Simulation summary

diamond(100)-(2×1), with one H on each dimer atom, after replacing 11.9 H per nm² by Br, reaction H(surface) + 1/2 Br2(g) → Br(surface) + 1/2 H2(g), surface unit cell of 1.01 nm² by RPBE//r2SCAN+rVV10 (remark: r2SCAN+rVV10 missed its lab check on metals; a rebuilt layer, which a real surface needn't reach) => mean reaction energy (from zero up to this coverage) 1.41 eV
Si(111) slab with F surface coverage of 19.5 atoms per square nanometre, built from the bare (2×2) surface with adatoms and rest atoms, reaction F(g) → F(surface), surface unit cell of 1.53 nm² by r2SCAN+rVV10 (remark: this method missed its lab check on metals; a rebuilt layer, which a real surface needn't reach) => mean reaction energy (from zero up to this coverage) -5.27 eV